the niobium molybdenum oxide NbMoO5 (Pmma) was studied in HSE06, where its calculated band gap equals 0.00 eV.

Within LDA, the Sc-Pd compound ScPd8 (I4/mmm) is found to have a calculated band gap of 0.00 eV.

Within PBEsol, MnFe6Ge6 (P6/mmm) (-1% uniaxial strain along [11-20]) is found to have a calculated band gap of 0.00 eV.

Within r2SCAN+D3(BJ), sulfur (Pnnm) (+1.5% biaxial strain in the (001) plane) is found to have a calculated band gap of 2.42 eV. Measurements on unstrained S (Fddd) find a band gap of 2.6 eV (300 K).

Within rMS-RPBEl, the Ta-Nb-Ni-Al compound TaNbNiAl (F-43m) is found to have a calculated band gap of 0.00 eV.

Within HSE06, Pd5Zn3 (Cmmm) is found to have a calculated band gap of 0.00 eV.

the indium germanide In2Ge (Fm-3m) was studied in WC, where its calculated band gap equals 0.00 eV.

the Y-Rh-In compound Y2Rh4In3 (P-3m1) was studied in AM05, where its calculated band gap equals 0.00 eV.

AuAlS2 (I-42d) was studied in revM06, where its calculated band gap equals 3.67 eV.

Within rVV10, CClN (I4mm) (at 3 GPa) is found to have a calculated band gap of 4.35 eV.

Within r2SCAN, Cd4STe3 (P-43m) is found to have a calculated band gap of 1.01 eV.

Within HSE06, the niobium molybdenum carbide NbMoC2 (P-6m2) is found to have a calculated band gap of 0.00 eV.